DFT results

## Nb2Ir2In (P4/mbm)
DFT (r2SCAN) results
formation energy from the elements: -0.5 eV per atom

## triclinic RbCaFe₂Br₈ (P1̄)
hybrid DFT (HSE06) results
largest sphere-integrated Fe moment magnitude: 3.91 μ_B
largest sphere-integrated Br moment magnitude: 0.17 μ_B

## tetragonal CaNi₂GeP (I4mm)
DFT (r2SCAN) results
plasma frequency: 4.70 eV
root-mean-square Fermi velocity: 4.69 ×10⁵ m/s
figure of merit ρ0λ: 11.3 ×10⁻¹⁶ Ω m²
smallest principal plasma frequency: 4.48 eV
largest principal value of ωp: 5.09 eV
resistivity × MFP along the best axis: 11.3 ×10⁻¹⁶ Ω m²

## LaAg2Sn2 (P4/nmm)
DFT (r2SCAN) results
bare Drude plasma energy: 3.97 eV
smallest principal Drude plasma energy ħω_p: 3.08 eV
lowest plasmon energy: 12.08 eV
plasmonic figure of merit −ε′/ε″ at 633 nm: 0.04
solar absorptance at zero transmittance: 42 %
daylight transmission at 10 nm thickness: 25 %

## monoclinic Ba₃Se₄I₂ (C2/c)
r2SCAN+rVV10 shifted to the HSE06 gap results
principal refractive index at 589 nm (36° from a): 2.21
refractive index along the b axis at 589 nm: 2.44
principal refractive index at 589 nm (axis inclined 49° to c): 2.55

## tetragonal Ba₂Pt₄Zn₃Ge (P4̄m2)
DFT (r2SCAN) results
interband part of Im ε(ω) at a photon energy of 0.5 eV: 43
interband part of Im ε(ω) at a photon energy of 0.75 eV: 29
interband part of Im ε(ω) at a photon energy of 1 eV: 25
interband part of Im ε(ω) at a photon energy of 1.25 eV: 32
interband part of Im ε(ω) at a photon energy of 1.5 eV: 23
interband part of Im ε(ω) at a photon energy of 2 eV: 14

## orthorhombic BaAg₆Au₆ (Immm)
DFT (r2SCAN) results
interband part of Im ε(ω) at a photon energy of 0.5 eV: 90
interband part of Im ε(ω) at a photon energy of 0.75 eV: 62
interband part of Im ε(ω) at a photon energy of 1 eV: 38
interband part of Im ε(ω) at a photon energy of 1.25 eV: 31
interband part of Im ε(ω) at a photon energy of 1.5 eV: 17
interband part of Im ε(ω) at a photon energy of 2 eV: 9.5

## orthorhombic CaAu₂In₅ (Immm)
DFT (r2SCAN) results
principal component of the electric field gradient at the calcium site: 3.22 ×10²¹ V/m²
Ca-site field-gradient asymmetry parameter: 0.02
absolute value of the nuclear quadrupole coupling constant of calcium: 3.18 MHz
frequency of the uppermost Ca NQR line: 0.681 MHz

## hexagonal Ti₄CuInC₂ (P6̄m2)
DFT (r2SCAN) results
formation energy from the elements: -0.6 eV per atom

## Ca2AgSbSe4 (P2/m)
r2SCAN+rVV10 results
effective mass of electrons along the crystallographic b axis: 0.15 m₀
me* (11° from [101]): 0.43 m₀
me* (10° from [101̄]): 0.69 m₀

## triclinic K₄ZrO₄ (P1̄)
DFT (r2SCAN) results
me* (DOS): 0.56 m₀
effective density of states in the conduction band at room temperature: 1e+19 per cm³
ΔE to next CB: 1.16 eV
hole effective mass: 14 m₀
hole DOS effective mass: 9.7 m₀
effective density of states for holes at room temperature: 7.6e+20 per cm³

## monoclinic Sr₂InRhO₆ (P2₁/c)
DFT (r2SCAN) results
B/G: 2.40
speed of longitudinal sound waves: 6.17 km/s
transverse elastic wave velocity vt: 3.19 km/s
average sound velocity: 3.57 km/s
θD: 452 K
κL,min: 1.3 W/mK

## trigonal BaEu(OH)₂Cl₂ (P3m1)
DFT (r2SCAN) results
average Bader charge of Ba: 1.60 e
average Bader charge of Eu: 1.62 e
average Bader charge of O: -1.34 e
average Bader charge of H: 0.55 e
average Bader charge of Cl: -0.82 e

## monoclinic Ba₈Mg₂In (C2/m)
DFT (r2SCAN) results
worst-axis ρ0λ: 89.5 ×10⁻¹⁶ Ω m²
spin polarisation of the current: 71 %

## ZnAs (Pbca)
r2SCAN shifted to the HSE06 gap results
theoretical absorption edge offset above Eg: 0.50 eV
direct absorption onset at α = 10 μm⁻¹: 1.87 eV
α_dir(589 nm): 14 per μm
ideal PCE at 0.5 μm absorber thickness (direct transitions only): 18.2 %

## Rb2PbI2F2 (I4/mmm)
r2SCAN+rVV10 results
formation energy from the elements: -2.0 eV per atom

## orthorhombic Ca₂BiTaO₆ (Cmc2₁)
DFT (r2SCAN) results
mean Ca Bader volume: 12.1 Å^3
mean Bi Bader volume: 20.5 Å^3
mean Ta Bader volume: 12.2 Å^3
mean O Bader volume: 16.3 Å^3

## monoclinic Fe₄Al₁₃ (C2/m)
DFT (r2SCAN) results
G: 82.3 GPa
modulus of elasticity in tension: 201 GPa
Poisson's ratio: 0.22
calculated density: 3.99 g/cm^3
bulk modulus under hydrostatic loading: 118 GPa
universal elastic anisotropy index: 0.32
experimental value: Fe4Al13 (monoclinic, C2/m): density = 3.847 g/cm³ (single crystal)

## orthorhombic KSb(NO₃)F₃ (Pbca)
DFT (r2SCAN) results
formation energy from the elements: -1.7 eV per atom

## orthorhombic SrAg₅Al₇ (Imm2)
DFT (r2SCAN) results
interband part of Im ε(ω) at a photon energy of 0.5 eV: 66
interband part of Im ε(ω) at a photon energy of 0.75 eV: 49
interband part of Im ε(ω) at a photon energy of 1 eV: 49
interband part of Im ε(ω) at a photon energy of 1.25 eV: 38
interband part of Im ε(ω) at a photon energy of 1.5 eV: 36
interband part of Im ε(ω) at a photon energy of 2 eV: 31

## rhombohedral AcIBrF (R3m)
r2SCAN+rVV10 results
me* (DOS): 0.77 m₀
effective density of states in the conduction band at room temperature: 1.7e+19 per cm³
ΔE to next CB: 1.47 eV
hole effective mass: 1.9 m₀
hole DOS effective mass: 3.9 m₀
effective density of states for holes at room temperature: 2e+20 per cm³

## cubic rubidium perchlorate
DFT (r2SCAN) results
mean Rb Bader volume: 27.4 Å^3
mean Cl Bader volume: 5.6 Å^3
mean O Bader volume: 16.9 Å^3

## Au3Sb (Pnma)
DFT (r2SCAN) results
worst-axis ρ0λ: 28.0 ×10⁻¹⁶ Ω m²

## trigonal Ag₂Al₇ (P3̄1m)
DFT (r2SCAN) results
bulk modulus: 96 GPa

## monoclinic Cs₂HoYSe₄ (P2/m)
r2SCAN+rVV10 shifted to the HSE06 gap results
refractive index in the long-wavelength limit: 2.28
optical permittivity ε_opt: 5.20
index of refraction at 589 nm: 2.42
optical birefringence (λ → ∞): 0.064
birefringence (λ = 589 nm): 0.090
direct absorption onset at α = 1 μm⁻¹: 3.32 eV

## monoclinic Hf₄Zn₂In₅ (P2/m)
DFT (r2SCAN) results
remark: metallic, and in good metals electrons carry most of the heat
B/G: 1.70
speed of longitudinal sound waves: 4.17 km/s
transverse elastic wave velocity vt: 2.40 km/s
average sound velocity: 2.66 km/s
θD: 290 K
κL,min: 0.67 W/mK

## orthorhombic AgAuTe₂ (Immm)
r2SCAN+rVV10 results
optical dielectric constant (real part, 633 nm): 0.76
imaginary part of the dielectric constant at a wavelength of 633 nm: 14

## monoclinic KTl₂SbF₆ (P2₁/c)
DFT (r2SCAN) results
cell volume per atom: 20 Å3/atom

## Ca2Ag5Zn12 (R-3m)
DFT (r2SCAN) results
R at λ = 450 nm: 67 %
R at λ = 550 nm: 73 %
R at λ = 633 nm: 78 %
R at λ = 650 nm: 79 %

## trigonal Mo₂Zn₉Al₃ (P3̄m1)
DFT (r2SCAN) results
formation energy from the elements: -0.1 eV per atom

## monoclinic C₆H₅N₃ (P2₁/m)
r2SCAN+rVV10 results
G: 5.4 GPa
modulus of elasticity in tension: 14.6 GPa
Poisson's ratio: 0.34
calculated density: 1.46 g/cm^3
bulk modulus under hydrostatic loading: 12.9 GPa
universal elastic anisotropy index: 5.6

## Cs2CeHo2S6 (C2/m)
r2SCAN+rVV10 results
mean Cs Bader volume: 37.3 Å^3
mean Ce Bader volume: 18.4 Å^3
mean Ho Bader volume: 15.3 Å^3
mean S Bader volume: 33.2 Å^3